Calculated properties

Compound & Symmetry & Method & Remark & Incompressibility [GPa] \\
\hline
La2Ta3NbRu6 & I4mm & DFT (PBEsol) & - & 153 \\
Sc₂C₃N₆ & C2/m, #12 & DFT (PBEsol) & - & 125 \\
chalcopyrite MgSiSb₂ & - & DFT (PBEsol) & - & 47 \\
TiNbMo₃Al & Amm2, #38 & PET-MAD-S 1.6 (machine-learned potential) & doubtful: the cell is unstable against strain in DFT & 159 \\
Nb₂V₃Ni & R3̄m, #166 & DFT (PBEsol) & - & 206 \\
Sn3NO4F3 & R3 & SevenNet-l3i5 (machine-learned potential) & - & 10 \\
Ba₃InO & Pm3̄m, #221 & LDA+U & - & 41 \\
Eu₂NiPdZn₂Al₄ & Amm2, #38 & SevenNet-l3i5 (machine-learned potential) & - & 76 \\